amorphous InGaZnO4 (cooled at 270 K/ps), O atom (bonded to 2 In and 1 Ga; 3.33 Å from the defect) at an O vacancy holding two H (charge +2; as one H on metal and a hydroxyl; the missing O was bonded to 2 In and 2 Ga; nearest metals Ga at 1.8 Å, In at 2.0 Å, Ga at 2.4 Å, In at 2.6 Å and In at 3.7 Å) by LAK on r²SCAN geometries (remark: such values missed their lab check; a learned potential made the glass) -> oxygen-17 quadrupolar coupling C_Q 5.61 MHz